First-principles data

crystal & case & functional & distance between the sulfur solute and its closest molybdenum neighbor [Å] & q$_{Bader}$ of the S solute [e] & Voronoi cell volume of the S solute [Å^3] \\
\hline
S at the Σ13 (510) symmetric tilt grain boundary about [001] in bcc Mo & ground-state solute position, one solute per 0.76 nm² of boundary & DFT-r2SCAN & 2.40 & -1.33 & 12.3 \\